According to DFT (r2SCAN), Li3Mg2IrO6 (C2/m, no. 12) has a hole effective mass along the b axis of 1.6 mₑ and an effective hole mass along a direction 2° from the a axis of 4.4 mₑ.
According to r²SCAN+rVV10, C6H4CuN4O2 (P212121) has a hole eff. mass (a direction) of 5.2 mₑ and a hole effective mass along the b axis of 37 mₑ.
According to DFT (r2SCAN), Li4DySc3Se8 (R-3m, no. 166) has an effective mass of holes in the a–b plane of 0.56 mₑ and an effective hole mass along the crystallographic c axis of 1.2 mₑ.
At the DFT (r2SCAN) level, Ca6Ge2O (P21/c, no. 14) shows a hole effective mass along the b axis of 2.3 mₑ, a hole mass 17° off the c-axis of 2.6 mₑ and a hole mass 17° off the bc-plane normal of 2.9 mₑ.
At the r²SCAN+rVV10 level, SrTe3S6 (Cmc21, no. 36) shows a hole eff. mass (a direction) of 0.43 mₑ, an effective hole mass along the crystallographic c axis of 0.66 mₑ and a hole effective mass along the b axis of 2.9 mₑ.
According to DFT (r2SCAN), Ce2Te7O17Cl2 (P2/c, no. 13) has a hole effective mass along the b axis of 1.0 mₑ, a hole eff. mass (a direction) of 4.0 mₑ and a hole effective mass m_h* normal to the (001) plane of 23 mₑ.
According to r²SCAN+U, Mn3FeCr2(PO4)6 (P1, no. 1) has an effective mass of holes in a direction inclined at 4° to [11−1] of 3.9 mₑ, an effective mass of holes in a direction inclined at 6° to [1−11] of 10 mₑ and an effective mass of holes in a direction inclined at 6° to [1−1−1] of 36 mₑ.
According to r²SCAN+rVV10, Li3Pm2YTe6 (C2/m, no. 12) has a hole effective mass m_h* normal to the (001) plane of 0.24 mₑ, a hole eff. mass (a direction) of 1.4 mₑ and a hole effective mass along the b axis of 1.4 mₑ.
According to r²SCAN+U, HoCrO4 (I4122) has an effective mass of holes in the a–b plane of 9.1 mₑ and an effective hole mass along the crystallographic c axis of 2.8 mₑ.
At the DFT (r2SCAN) level, BaLa2O4 (Cmcm, no. 63) shows an effective hole mass along the crystallographic c axis of 0.75 mₑ, a hole effective mass along the b axis of 11 mₑ and a hole eff. mass (a direction) of 12 mₑ.
According to r²SCAN+rVV10, CsNpSe2 (P63/mmc) has an effective mass of holes in the a–b plane of 0.97 mₑ and an effective hole mass along the crystallographic c axis of 4.4 mₑ.
At the DFT (r2SCAN) level, ordered Cs1.5Rb0.5TcO4 (C2/m, no. 12) shows a hole effective mass along the b axis of 6.2 mₑ, a hole eff. mass (a direction) of 8.6 mₑ and an effective hole mass along the crystallographic c axis of 44 mₑ.
At the r²SCAN+U+rVV10 level, Tl3CoCl5 (I4/mcm, no. 140) shows an effective mass of holes in the a–b plane of 1.1 mₑ and an effective hole mass along the crystallographic c axis of 14 mₑ.
At the r²SCAN+rVV10 level, Rb2CeAu2Se4 (C2/m, no. 12) shows a hole effective mass along the b axis of 0.38 mₑ, an effective hole mass along a direction 3° from the a axis of 7.3 mₑ and a hole effective mass m_h* at 3° from the (001) normal of 41 mₑ.
According to DFT (r2SCAN), Ba3Ga4O9 (P-1, no. 2) has a hole mass 30° off the bc-plane normal of 6.9 mₑ, an effective mass of holes in a direction inclined at 18° to [1−11] of 13 mₑ and a m_h* (19° from b*) of 18 mₑ.
At the r²SCAN+rVV10 level, Ag4GeTe3 (Cc, no. 9) shows a [101] hole mass of 0.39 mₑ, a hole effective mass along the b axis of 0.66 mₑ and an effective mass of holes in a direction inclined at 20° to [10−1] of 0.78 mₑ.
At the DFT (r2SCAN) level, BaNb2O3(AsO4)2 (R-3m) shows an effective mass of holes in the a–b plane of 4.9 mₑ and an effective hole mass along the crystallographic c axis of 3.9 mₑ.
According to r²SCAN+rVV10, ordered Na0.6Li0.4I0.6Br0.4 (I4/mmm, no. 139) has an effective mass of holes in the a–b plane of 1.4 mₑ.
According to DFT (r2SCAN), SrPbZn2F8 (I-4, no. 82) has an effective mass of holes in the a–b plane of 8.0 mₑ and an effective hole mass along the crystallographic c axis of 2.2 mₑ.
According to r²SCAN+rVV10, ordered K0.75Na0.25Br (Cmmm, no. 65) has an effective hole mass along the crystallographic c axis of 3.0 mₑ, a hole eff. mass (a direction) of 3.0 mₑ and a hole effective mass along the b axis of 3.1 mₑ.
At the r²SCAN+rVV10 level, Fr2VSe2S (C2/m, no. 12) shows a hole effective mass along the b axis of 2.4 mₑ and a hole mass 8° off the c-axis of 34 mₑ.
According to DFT (r2SCAN), Na4GaCl5 (C2/m) has a hole effective mass m_h* at 8° from the (001) normal of 2.5 mₑ, a hole effective mass along the b axis of 2.7 mₑ and an effective hole mass along a direction 8° from the a axis of 7.4 mₑ.
According to r²SCAN+rVV10, Sr6Se5S (C2/m, no. 12) has a hole effective mass along the b axis of 0.83 mₑ, a hole mass 4° off the bc-plane normal of 0.84 mₑ and a hole mass 4° off the c-axis of 0.85 mₑ.
According to r²SCAN+rVV10, Cs2Mg3SiAs4 (C222, no. 21) has a hole effective mass along the b axis of 0.64 mₑ, a hole eff. mass (a direction) of 0.99 mₑ and an effective hole mass along the crystallographic c axis of 1.8 mₑ.
At the r²SCAN+rVV10 level, TlPHSe3 (C2/m, no. 12) shows a hole eff. mass (a direction) of 0.64 mₑ, a hole effective mass along the b axis of 0.67 mₑ and a hole effective mass m_h* normal to the (001) plane of 7.0 mₑ.
According to r²SCAN+rVV10, AlRhCl6 (C2) has a hole effective mass m_h* at 8° from the (001) normal of 3.1 mₑ and a m_h* perpendicular to that direction of 4.2 mₑ.
At the DFT (r2SCAN) level, Na2InCrSe4 (P2/m) shows a hole effective mass along the b axis of 0.30 mₑ, an effective hole mass along a direction 16° from the a axis of 7.2 mₑ and a hole effective mass m_h* at 16° from the (001) normal of 13 mₑ.
At the DFT (r2SCAN) level, Mg2SeS (P-4m2) shows an effective mass of holes in the a–b plane of 0.98 mₑ and an effective hole mass along the crystallographic c axis of 2.4 mₑ.
According to r²SCAN+U+rVV10, MnICl (P21/c, no. 14) has an effective hole mass along the crystallographic c axis of 1.4 mₑ and a hole effective mass along the b axis of 2.6 mₑ.
According to DFT (r2SCAN), K2PdO3 (P63/mcm, no. 193) has an effective mass of holes in the a–b plane of 14 mₑ and an effective hole mass along the crystallographic c axis of 1.4 mₑ.
According to r²SCAN+rVV10, CuInSe2 (I-42m, no. 121) has an effective mass of holes in the a–b plane of 4.5 mₑ and an effective hole mass along the crystallographic c axis of 1.5 mₑ. When CuInSe2 (chalcopyrite, I-42d) is measured, the hole mass is 0.71 m_e (300 K) and the hole mass is 0.7 m_e.
At the DFT (r2SCAN) level, YTiO3Br (C2/m) shows a hole effective mass m_h* at 11° from the (001) normal of 1.8 mₑ, a hole effective mass along the b axis of 1.8 mₑ and an effective hole mass along a direction 11° from the a axis of 3.7 mₑ.